DFT results

When Ge on Zr's site next to Si on Zr's site in monoclinic ZrO2 in P21/c (charge -1, spin 1/2, about C1 symmetry, nucleus: Si with 4 O at 1.65 to 1.71 Å, part of the defect, 3.95 Å from the atom with the most spin) is calculated with HSE06 (remark: this charge is never the stable one; the isotropic part lacks core polarization), the principal ²⁹Si hyperfine value (smallest in size) is -2.30 MHz, the principal ²⁹Si hyperfine value (middle in size) is -2.91 MHz and the principal ²⁹Si hyperfine value (largest in size) is -3.03 MHz.
We ran optB88-vdW//rev-vdW-DF2 on NiCl2 adsorbed on Si-terminated NiSi2(111) precovered with 5.2 CH3 per nm² (1.15 nm² cell) (remark: the same calculation in rev-vdW-DF2 missed its lab check on clean surfaces; an adsorbed state may be short-lived; it may split as it lands) and found that its adsorption energy (negative if bound) is -3.02 eV and its change in adsorption energy from the clean surface (positive if weaker) is 0.16 eV.
We ran rev-vdW-DF2 on the band of the O-H stretch of OH bonded to Hf (the highest in wavenumber of 3 such; one mode per cell) at the reacting site before the step Hf-O-H* + GaMe3 → Hf-O-GaMe2* + CH4 (earlier: HfCl4 binds at O-H and loses Cl as HCl, then H2O replaces the grafted group's Cl with OH, releasing HCl (three times)) on α-cristobalite SiO₂(101) with a single-silanol density of 4.9 nm⁻² (slab model with a cell area of 1.6 nm²) (remark: such values missed their lab check in r2SCAN+rVV10) and found that its harmonic wavenumber is 3804 cm-1.
When an In atom (bonded to 6 O; 3.74 Å from the defect) at interstitial H (charge +1; as a hydroxyl; nearest metals Ga at 2.4 Å, Zn at 2.4 Å, Zn at 2.6 Å, In at 2.6 Å and In at 2.7 Å) in a-InGaZnO (In:Ga:Zn = 3:2:1) is calculated with r2SCAN (remark: such values missed their lab check, which had only other elements; a learned potential made the glass), the quadrupole coupling C_Q of ¹¹⁵In is -170 MHz and the field-gradient asymmetry η is 0.68.
We ran r2SCAN+rVV10 on B2H6 adsorbed on bare Al(111) (coverage 0.91 per nm², intact) and found that its deformation energy of the surface is 0.00 eV, its deformation energy of the adsorbate is 0.00 eV, its interaction energy of the deformed adsorbate and surface is -0.21 eV and its nonlocal dispersion term of the adsorption energy is -0.14 eV.
We ran HISS + one-dimensional multiphonon theory with HSE06 coupling on a cobalt-on-titanium substitution in rutile TiO₂ in P4₂/mnm (N↑ − N↓ equivalent to 4 μB at q = -1 and 3 μB at q = -2) (remark: the spin is unsure; depends on the cell's size; depends on where the coupling is taken; such values missed their lab check badly, and real capture can be far faster) and found that its direct multiphonon capture cross-section at 300 K (electron capture at charge -1) is 3.2e-22 cm².
We ran r2SCAN on an iridium-on-nickel substitution in NiSi in Pnma (remark: not checked against measurements) and found that its solution energy (against bulk Ir and bulk Ni) is -0.57 eV.
When the surface step Si₃H₈* + F* → SiH₃SiH₂SiH₂* + HF* on the Mo/Si-terminated (110) surface of tetragonal MoSi₂ is calculated with harmonic transition-state theory on r2SCAN+rVV10//rev-vdW-DF2 (remark: the same calculation in rev-vdW-DF2 missed its lab check on barriers; an adsorbate has partly split), the log10 of the forward rate constant in s⁻¹ (200 °C, per site at unit coverages) is -0.5, the log10 of the forward rate constant in s⁻¹ (300 °C, per site at unit coverages) is 1.9 and the log10 of the forward rate constant in s⁻¹ (400 °C, per site at unit coverages) is 3.6.
We ran HSE06 on the complex formed by a carbon-on-oxygen substitution and a silicon-on-hafnium substitution in monoclinic HfO₂ (O site in a shell of 4 Hf, mean radius 2.20 Å, charge states +1 and 0 with net moments of 1 μB and 0 μB respectively) (remark: it has rearranged away from the named sites; one charge is never the lowest (negative U); the host also self-traps holes; such barriers missed their lab check, and real ones can be far lower) and found that its classical capture barrier from the configuration-coordinate curves (hole capture at charge 0) is 1.16 eV and its Marcus capture barrier (hole capture at charge 0) is 1.19 eV.
When an O atom (bonded to 2 Ga and 2 Zn; to 1 Ga and 3 Zn without the defect; 3.33 Å from the defect) at interstitial H (charge +1; as a hydroxyl; nearest metals Zn at 2.5 Å, Ga at 2.5 Å, Ga at 2.5 Å, Ga at 2.6 Å and Zn at 2.8 Å) in amorphous gallium-zinc oxide (1:1 Ga:Zn) is calculated with r2SCAN (remark: not checked against measurements; a learned potential made the glass; includes a lasting rearrangement of the glass; without the cell's charged background, about 0.2 eV higher per unit of positive charge; with the core hole its sign may differ), the initial-state O 1s binding-energy shift (relative to its element's mean in the defect-free film) is -0.38 eV and the initial-state O 1s binding-energy shift (relative to the same atom without the defect) is 0.20 eV.
When the etch step *OH + *OH → *O + H2O(g) (H2O forming from OH and a neighbouring OH; once the site has reacted with 2 HCl) on clean (110) face of GeO₂ in the tetragonal rutile structure (lateral cell size: 1.07 nm²) is calculated with RPBE//r2SCAN+rVV10 (remark: not checked against measurements; sensitive to the slab's thickness; the initial surface may have a lower form), the reaction energy (to the separated products) is 1.96 eV and the reaction energy (to the adsorbed products, before desorption) is 1.14 eV.
When an added N atom (bonded to 1 In at 2.07 Å and 3 Hf at 2.12 to 2.23 Å; 1.6 Å into the amorphous HfO2 from the interface) at an O vacancy with 2 N in place of 2 O beside it (charge +6; 1.3 Å into the amorphous In2O3 from the interface) in a stack of a-HfO₂-coated a-In₂O₃ is calculated with HSE06 (remark: one small model of the interface; includes a wider rearrangement of the stack; an unsure alignment; atoms move off their sites), the intrinsic-atomic-orbital (IAO) charge of N (ground state) is -0.94 e.